Calculated properties

free-standing (001) slab of monoclinic (P21/c) ZrO$_2$ with 2 cation layers, 2 H$_2$O adsorbed on each surface per 27 Å² cell; r2SCAN+rVV10 (remark: not checked against measurements); mean bond length of OH bound to 2 cations (at the surface): 2.20 Å; mean Bader charge of OH bound to 2 cations (at the surface): -0.71 e; mean bond length of H2O bound to 1 cation (at the surface): 2.37 Å; mean Bader charge of H2O bound to 1 cation (at the surface): 0.01 e
free-standing Hf$_{0.5}$Zr$_{0.5}$O$_2$ slab (parent phase: polar orthorhombic Pca21, orientation: (111), cation layers: 3), polar along c, Hf and Zr ordered in alternate layers, after adsorption of 4 H$_2$O on each face of the 45 Å² cell; r2SCAN+rVV10 (remark: not checked against measurements); mean bond length of OH bound to 2 cations (at the polarization's negative face): 2.14 Å; mean Bader charge of OH bound to 2 cations (at the polarization's negative face): -0.69 e; mean Bader charge of H2O bound to no cations (at the polarization's negative face): 0.01 e; mean bond length of H2O bound to 1 cation (at the polarization's negative face): 2.27 Å; mean Bader charge of H2O bound to 1 cation (at the polarization's negative face): 0.01 e